According to DFT-HSE06, Rb2Hg2PdBr8 [C2/m] has a calculated direct band gap of 2.78 eV, a calculated band gap in the presence of spin-orbit coupling of 2.71 eV and a calculated lowest direct energy gap with spin–orbit effects of 2.73 eV.